First-principles data

Compound, Symmetry, Case, Method, Remark, Result
Cs2UO2Cl4, C2/m, "neutral U vacancy, 36-atom cell, from the pure elements", N12, doubtful: it includes the strain energy of another functional's geometry, E_form 14.40 eV
Co5Sn7, I4mm, -, r2SCAN+rVV10, -, density of electronic states g(E) within roughly 0.4 eV on either side of the Fermi level 0.555 states/eV per atom
ordered W0.25Mo0.75, "Fm-3m, #225", -, DFT (r2SCAN), -, volume 15.8 Å³/atom
Be2Zn3SSe4, I-4m2, "(100) surface, 7.6 Å film", DFT-PBEsol, -, EA 3.41 eV